Simulation summary

A Cl atom (in ClH2Si; bonded to Si) of reacted SiH2Cl2 (split into ClH2Si (on O) and Cl (on In)) on bare bixbyite In2O3(111) (coverage 0.56 per nm²) was studied in PBEsol ΔSCF on r2SCAN+rVV10 geometries (remark: its lab check passed, but had no case like this; other products may be lower), where its binding energy Eb of the chlorine 2p3/2 level with respect to the vacuum level of the surface without adsorbates (calibrated to one measured line) equals 205.64 eV.

the entrance-channel complex of gas-phase protonolysis, CoCl2 + HN(CH3)2 → Co(N(CH3)2)Cl + HCl (quartet) was studied in PBE0-D3(BJ)//ωB97X-D3(BJ) (remark: not checked against measurements), where its H − H(separated reactants) at 298 K equals -134.8 kJ/mol.

Within r2SCAN meta-GGA, the complex formed by a Hf-on-La substitution and the La vacancy in hexagonal La2O3 (#164) (charge 0, on the O site with 4 La at 2.37 to 2.45 Å, atom: Hf with 6 O at 2.04 to 2.23 Å, part of the defect) is found to have a Hf Bader charge q (ground state) of 2.55 e.

the reaction CH3CH2OH* → CH3CHOH* + H* on Mo(110) precovered with 10.7 O per nm² (1.12 nm² cell) was studied in harmonic transition-state theory on RPBE//rev-vdW-DF2 (remark: the layer has a lower arrangement that the search missed), where its log10 of the forward rate constant in s⁻¹ at 200 °C equals -3.4, its log10 of the forward rate constant in s⁻¹ at 300 °C equals -0.7 and its log10 of the forward rate constant in s⁻¹ at 400 °C equals 1.2.

Within DFT (PBEsol), a Mn adatom on V(110) (remark: functionals disagree on its spin) is found to have a d_min(adatom–V) at the saddle point of the lowest-energy hopping path of 2.30 angstrom, a Δz from the clean surface's topmost atom, at the saddle point of the hop with the lowest activation energy of 1.79 angstrom, a net Bader charge at the saddle point of the lowest-energy hopping path of -0.21 e and a magnitude of the adatom's Hirshfeld magnetic moment (spin only) at the easiest hop's transition state of 3.33 μ_B.

Within RPBE-D3(0) on r2SCAN+rVV10 geometries, one Ne atom on free-standing graphene with a four-atom hole (one C and its three neighbours) (remark: r2SCAN+rVV10 missed its lab check on the few such cases measured) is found to have an adsorption energy at the physisorption minimum (negative for binding) of -0.026 eV.

Within DD-PBE0 on HSE06 geometries, Zr on Si's site next to Zr on Si's site in α-quartz SiO2 (P3221) (charge -1, spin 1/2, about C1 symmetry, nucleus: Zr with 4 O at 1.97 to 1.99 Å, part of the defect and with the most spin) (remark: hardly checked against measurements for such a metal; a lower, rearranged state exists; the orbital term is left out, and may be large; the isotropic part lacks core polarization) is found to have a b(⁹¹Zr) (axial hf coupling, A∥ = a + 2b) of -12.4 MHz.

Within rev-vdW-DF2, the fragmentation of surface-bound SiI2OH into surface-bound SiI2 and OH on the silicon-terminated (10-11) face of MoSi2 in its hexagonal form (remark: this method missed its lab check) is found to have an activation energy (Ea) relative to the adsorbed reactant state of 0.12 eV.